DFT results

## Ca$_{2}$BiNbO$_{6}$ (No. 146), (01-12)-oriented surface
r2SCAN meta-GGA results
surface energy γ: 0.77 J/m²

## Y$_{4}$Pt$_{9}$Al$_{27}$ (No. 12), (001)-oriented surface
the study of adsorption in HSE06+D4 (starting from r2SCAN's structures) results
CO adsorption energy (HSE06+D4): -1.07 eV